tetragonal SrAu2CuSn (No. 119)
functional: r²SCAN+SOC
cell volume per atom: 22.3 Å³/atom

Ta3W5N8 (C2/m)
functional: MACE-MPA-0 (machine-learned potential)
cell volume per atom: 10.4 Å³/atom